Simulation summary

r2SCAN+rVV10 run on OH-terminated α-cristobalite SiO2(101) bearing 4.9 single Si–OH groups per square nanometer, O atom (in CH3AlClO3; bonded to 2 O) of the adsorbed product of the step O-AlMeCl* + O3 → O-AlCl(CH2-OOOH)* (earlier: AlMe2Cl monomer binds at O-H and loses Me as CH4), surface coverage 0.61 nm⁻² (remark: the product may have lower forms) finished: length of the shortest oxygen–oxygen bond = 1.41 Å, O-O bond length (max) = 1.47 Å, z coordinate relative to the highest non-hydrogen atom of the slab without adsorbate = 2.4 Å